{"formula": "VW2CN2", "sg": "C2", "xc": "r2SCAN+D3(BJ)-ATM", "energy of formation [eV/atom]": -0.66}
{"formula": "ZrAs₂O₆F₂", "sg": "P3̄m1, #164", "xc": "PBEsol", "theoretical band gap [eV]": 3.92}
{"formula": "SbN₂SeS", "sg": "C2/m, #12", "xc": "r2SCAN+D3(BJ)+SOC", "energy of formation [eV/atom]": -0.11}
{"formula": "FeSi-type RuSi", "sg": "P213", "case": "-1% uniaxial strain along [110]", "xc": "HSE06", "volume [Å³/atom]": 12.8}
{"formula": "NaLa2CsTe4", "sg": "P2/m", "xc": "PBEsol", "volume [Å³/atom]": 38.8}
{"formula": "NiGaAl", "sg": "F4̄3m, #216", "xc": "r2SCAN", "density of states within about 0.2 eV of the Fermi level [states/eV per atom]": 0.404, "mean Fermi velocity [10⁵ m/s]": 9.631, "Drude plasma energy (mean over directions) [eV]": 8.313, "resistivity times mean free path, ρλ (mean over directions) [10⁻¹⁶ Ω m²]": 7.158}
{"formula": "La₃YO", "sg": "Pm3̄m, #221", "case": "under 1 GPa", "xc": "PBEsol", "volume [Å³/atom]": 26.0}
{"formula": "ordered Hf₀.₅Ti₁.₅SnC₃", "sg": "P3m1, #156", "xc": "r2SCAN", "volume [Å³/atom]": 14.6}
{"formula": "ordered Mg₀.₄Cd₀.₂Zn₀.₄O", "sg": "R3̄m, #166", "xc": "PBEsol", "hole mass (harmonic mean over directions) [m_e]": 1.183, "shear modulus (Hill average) [GPa]": 75.07, "Young's modulus (Hill average) [GPa]": 195.7, "elastic constant C11 [GPa]": 275.5, "elastic constant C12 [GPa]": 112.9}
{"formula": "CsCoO₂", "sg": "P4/nmm, #129", "xc": "r2SCAN", "remark": "not the ground state", "theoretical band gap [eV]": 0.90}
{"formula": "BaBe2N2", "sg": "I4/mcm", "xc": "mBEEF", "theoretical band gap [eV]": 1.76}
{"formula": "Sr5CaAg4Zn2", "sg": "C2/m", "xc": "r2SCAN+D4", "density of states within about 0.4 eV of the Fermi level [states/eV per atom]": 0.724}